Computed values

orthorhombic Sr<sub>3</sub>NbN<sub>3</sub> (strontium niobium nitride) [Cmcm] / vdW-DF-cx / formation energy -1.28 eV atom⁻¹
cubic GeH<sub>4</sub> [I-43m] / LDA (remark: doubtful: it includes the strain energy of another functional's geometry) / formation energy 0.05 eV atom⁻¹
monoclinic SnH<sub>3</sub>BCl<sub>5</sub>NSi [P2<sub>1</sub>/m] / r2SCAN+D3(BJ) / formation energy -0.79 eV atom⁻¹
tetragonal Al<sub>4</sub>GaP<sub>5</sub> (aluminum gallium phosphide) [I-4] / PET-MAD-S 1.6 (machine-learned potential) / formation energy -0.69 eV atom⁻¹
orthorhombic BaAg<sub>2</sub>SiTe<sub>3</sub>Se [Cmm2] / MACE-MPA-0+D3(BJ) (machine-learned potential) / formation energy -0.54 eV atom⁻¹
orthorhombic Ca<sub>2</sub>Al<sub>2</sub>O<sub>5</sub> (calcium aluminum oxide) [Immm] / PBEsol / formation energy -2.77 eV atom⁻¹; vs observed: Ca2Al2O5 (phase not stated): formation enthalpy = -707 kcal/mol, or -3.41 eV/atom (298 K)
rhombohedral ScBiSeTe<sub>2</sub> [R-3m] / r2SCAN+D3(BJ) / formation energy -0.93 eV atom⁻¹
monoclinic intermetallic Ag<sub>4</sub>Au<sub>5</sub>Pd [P2/m] / HSE06 / formation energy -0.09 eV atom⁻¹